Computed values

Within LDA, ZrGa₂Al [P4/mmm, #123] is found to have a D(E) averaged from about 0.2 eV below to about 0.2 eV above EF of 0.453 states/eV per atom.
Within LDA, LiAgCu [P3m1, #156] (fixed PdAgCu cell) is found to have a D(E) averaged from about 0.2 eV below to about 0.2 eV above EF of 0.281 states/eV per atom and a Fermi-surface average of vF of 10.26 10⁵ m/s.
ZrAgAl [I4mm, #107] was studied in PBEsol, where its D(E) averaged from about 0.2 eV below to about 0.2 eV above EF equals 0.492 states/eV per atom, its Fermi-surface average of vF equals 4.367 10⁵ m/s, its GH equals 55.28 GPa, its Hill-averaged Young's modulus equals 143.1 GPa, its elastic stiffness coefficient c11 equals 164.4 GPa and its elastic stiffness coefficient c12 equals 88.93 GPa.
BaAl₄Ge₂Si [P4/mmm, #123] was studied in PBEsol+D3(BJ), where its D(E) averaged from about 0.2 eV below to about 0.2 eV above EF equals 0.384 states/eV per atom.